Computed values

aluminum niobium vanadium oxide Al2NbVO8 (space group Pmma, #51), +1.2% biaxial strain parallel to (001) by PET-MAD-S 1.6 (machine-learned potential) -> strain energy 1.325 meV per atom, half-trace of the in-plane stress tensor (compression negative) 1.541 GPa
magnesium zirconium fluoride MgZrF6 (space group P4/mmm, #123), +2.4% (001) biaxial strain, out-of-plane dimension fixed by SevenNet-0 (machine-learned potential) -> strain energy 13.51 meV per atom, half-trace of the in-plane stress tensor (compression negative) 5.005 GPa
chalcopyrite ZnSnAs2 (space group I-42d), +2.4% uniaxial strain along [110] by PET-OMAD-S (machine-learned potential) -> strain energy 3.233 meV per atom, uniaxial stress (tension positive) 1.738 GPa
yttrium chromium carbide Y2Cr2C3 (space group C2/m, #12), +2% biaxial strain parallel to (001) by PET-OMat-S (machine-learned potential) -> strain energy 8.250 meV per atom, half-trace of the in-plane stress tensor (compression negative) 4.688 GPa
Pt3Ir2Co5 intermetallic (space group P3m1, #156), +2.25% (0001) biaxial strain, out-of-plane dimension fixed by PBEsol (remark: doubtful) -> strain energy 23.62 meV per atom
Nb2Sn3S10 (space group C2/m), +4.5% shear strain between [010] and [100] by r2SCAN+D3(BJ) -> strain energy 4.939 meV per atom, shearing stress 1.989 GPa
Ga3In3P2Sb4 (space group Cm, #8), -3% biaxial strain parallel to (001) by r²SCAN -> strain energy 20.11 meV per atom, half-trace of the in-plane stress tensor (compression negative) -3.867 GPa
CdHgSeTe (space group P3m1, #156), under uniaxial strain of +2.4% in the [1-100] direction by SOGGA -> strain energy 1.881 meV per atom, uniaxial stress (tension positive) 0.909 GPa
Pb6S5Se (space group C2/m), +1.6% uniaxial strain along [100] by SevenNet-l3i5 (machine-learned potential) -> strain energy 1.094 meV per atom, uniaxial stress (tension positive) 0.796 GPa
TaPd intermetallic (space group P4/nmm, #129), -1.5% biaxial strain parallel to (001) by PET-MAD-S 1.6 (machine-learned potential) -> strain energy 8.051 meV per atom, half-trace of the in-plane stress tensor (compression negative) -5.282 GPa
ordered Ga0.6Al0.4As (space group I-4m2, #119), +2% (001) biaxial strain, out-of-plane dimension fixed by PBEsol -> strain energy 8.364 meV per atom, half-trace of the in-plane stress tensor (compression negative) 2.929 GPa
γ-N4Si3, +1.5% biaxial strain parallel to (111) by MACE-MPA-0 (machine-learned potential) -> strain energy 10.12 meV per atom, half-trace of the in-plane stress tensor (compression negative) 12.37 GPa